TPSS run on PdPt3 (Pmmm) finished: density of states within about 0.2 eV of the Fermi energy = 1.770 states/eV per atom, mean Fermi speed = 3.062 10⁵ m/s
PBE run on hcp Li (P63/mmc), -1% uniaxial strain along [11-20] finished: density of states within about 0.2 eV of the Fermi energy = 0.492 states/eV per atom, mean Fermi speed = 7.649 10⁵ m/s, elastic strain energy = 0.088 meV per atom, σ (uniaxial, tension positive) = -0.085 GPa
LDA (VWN) run on ZnLi6Mg (P4/mmm) finished: density of states within about 0.2 eV of the Fermi energy = 0.444 states/eV per atom
PBEsol run on C11b Ni2Ta, external pressure of 6 GPa finished: density of states within about 0.2 eV of the Fermi energy = 0.439 states/eV per atom, mean Fermi speed = 4.199 10⁵ m/s
PBEsol run on La2RuAlO6 (P4/mmm) finished: density of states within about 0.2 eV of the Fermi energy = 0.354 states/eV per atom
PBEsol run on Ni2Pt3MnPd2 (Cmmm), at the lattice parameters of Fe2MnPt3Ni2 finished: density of states within about 0.2 eV of the Fermi energy = 1.352 states/eV per atom, spin polarisation in the vicinity of the Fermi level = -12.98 %, max. atomic spin moment m_s = 3.288 Bohr magnetons
PBEsol run on Ga2Pd3Ti3B (Amm2) finished: density of states within about 0.2 eV of the Fermi energy = 0.682 states/eV per atom
PBEsol run on TaNbTi2Si4 (Pmmm), biaxially strained by +0.8% in the (010) plane (remark: doubtful: the k-mesh, or the interpolation on it, may be too coarse) finished: density of states within about 0.2 eV of the Fermi energy = 0.546 states/eV per atom